tetragonal Al1 C1 Sc2 Y1 in P4/mmm, point defect Y_{Al}^0, 30-atom cell, from the pure elements by r²SCAN+SOC → formation energy 3.7 eV
orthorhombic Al1 Ga1 Pt4 in Pmc21 by PBEsol → volume 15 Å³/atom
monoclinic Hf1 Mg2 O4 in C2/m, (100) surface, 15.8 Å film by r²SCAN+rVV10 (remark: doubtful: it includes the strain energy of another functional's geometry) → surface energy 1.0 J/m2
trigonal Cd1 Cl6 In1 Rb1 in P312 by r²SCAN+SOC (remark: doubtful) → hole mass (harmonic mean over directions) 5.219 m_e